Computed values

Formula, Symmetry, Theory, Result
LiPSe₂, P4/mmm, PBE, lowest optical phonon at the zone centre (negative if imaginary) -354.8 cm⁻¹
Rb2In2V2O7, P-31m, PBE+U, volume 15 Å³ per atom